First-principles data

At the r2SCAN meta-GGA level, the (102) surface of BeSiB2 [I41/amd] shows a surface energy γ of 1.54 J/m².
According to r2SCAN, without spin-orbit coupling, at 300 K, AlCrO3 [R3c] has an electron density-of-states effective mass of 4.50 m_0 and a hole density-of-states effective mass of 9.36 m_0.
At the r2SCAN meta-GGA level, Pd8CuAg5Hg2 [P4/mmm, #123] shows a formation energy from the elements of -0.12 eV/atom.
At the HSE06 hybrid DFT level, Zn2GaO3F [P4_1, #76] shows a calculated band-gap energy of 3.58 eV.